Computed values

hybrid DFT (HSE06) run on monoclinic HfO2, complex formed by a substitutional niobium impurity at the hafnium site and the fluorine interstitial (remark: Nb_Hf–F_i can rearrange into a lower defect; F_i(+1) can rearrange into a lower defect; F_i can rearrange into a lower defect) finished: binding energy Eb for Fermi level at the host's own trapped hole's level (> 0 is attractive) = -0.37 eV